transition-state theory on optB88-vdW//r2SCAN+rVV10 predicts that the reaction O-[C3H9Si]* + InMe3 → O-InMe2* + [C3H9Si]Me (InMe3 = trimethylindium) at a full inhibitor layer of (dimethylamino)trimethylsilane (bound by SiMe3(NMe2) + H* → SiC3H9* + C2H7N; 2.8 per nm²), less one molecule per cell, on amorphous SiO2 with 4.1 OH per nm² (1.45 nm² cell, gas at 10 Pa) (remark: not checked against measurements; one patch of a glass that a learned potential made; the slab has a lower form; with estimated vibrations) has a log10(net TOF / s⁻¹) at 150 °C, without competing reactions of -19.8, a log10(net TOF / s⁻¹) at 250 °C, without competing reactions of -16.4 and a log10(net TOF / s⁻¹) at 350 °C, without competing reactions of -14.1.
transition-state theory on HSE06-D3(BJ)//r2SCAN+rVV10 gives the reaction O-H* + Ru(chd)(CO)3 → O-Ru(CO)3(chd·H)* (Ru(chd)(CO)3 = tricarbonyl(1,3-cyclohexadiene)ruthenium) on amorphous Al2O3 with 7.2 OH/nm² (10 Pa gas pressure, 1.11 nm² cell) (remark: r2SCAN+rVV10 missed its lab check on sticking probabilities; a lower path may exist; one patch of a glass that a learned potential made; the product can fall back, so it assumes a further step that takes 1 s; the slab has a lower form; with estimated vibrations) a log10(net TOF / s⁻¹) at 150 °C, without competing reactions of -16.7, a log10(net TOF / s⁻¹) at 250 °C, without competing reactions of -16.2, a log10(net TOF / s⁻¹) at 350 °C, without competing reactions of -15.8 and a log10(net TOF / s⁻¹) at 450 °C, without competing reactions of -15.6.
transition-state theory on rev-vdW-DF2//r2SCAN+rVV10 gives the reaction [C2H3O2]* + HfCpCl3 → Cl* + [C2H3O2]Hf(C5H5)Cl2* (HfCpCl3 = trichloro(cyclopentadienyl)hafnium) at a full inhibitor layer of acetic acid (bound by AcOH → C2H3O2* + ½ H2; 7.6 per nm²), less one molecule per cell, on bare Ru(0001) slab (10 Pa gas pressure, 1.57 nm² cell) (remark: not checked against measurements; with estimated vibrations) a log10(net TOF / s⁻¹) at 150 °C, without competing reactions of -10.7, a log10(net TOF / s⁻¹) at 250 °C, without competing reactions of -9.1 and a log10(net TOF / s⁻¹) at 350 °C, without competing reactions of -8.0.
transition-state theory on ωB97M-V//r2SCAN+rVV10 gives the reaction C5H13O2Si* + H* → C3H8 + C2H6O2Si* at a full inhibitor layer of trimethoxy(propyl)silane (bound by Si(nPr)(OMe)3 + H* → SiC5H13O2* + CH4O; 2.5 per nm²) on amorphous HfO2 with 6.7 OH per nm² (1.19 nm² cell) (remark: r2SCAN+rVV10 missed its lab check on layers' densities and losses; one patch of a glass that a learned potential made; the loss may only thin the layer; with estimated vibrations) a log10(net TOF / s⁻¹) at 150 °C, without competing reactions of -13.5, a log10(net TOF / s⁻¹) at 250 °C, without competing reactions of -8.2, a log10(net TOF / s⁻¹) at 350 °C, without competing reactions of -4.5 and a log10(net TOF / s⁻¹) at 450 °C, without competing reactions of -1.9.